First-principles data

| Crystal | Space group | System | Theory | Electron affinity [eV] |
|---|---|---|---|---|
| chalcopyrite BeSnAs2 | I-42d | (110) surface, 11.9 Å film | r2SCAN+rVV10 | 4.6 |